Calculations on SnSrO3 [Pm-3m, #221] (external pressure of 20 GPa) with rev-vdW-DF2 yield a hole mass (harmonic mean over directions) of 0.962 m_e. Calculations on ZrS2 [Pca2_1, #29] with RPBE yield a hole mass (harmonic mean over directions) of 0.382 m_e.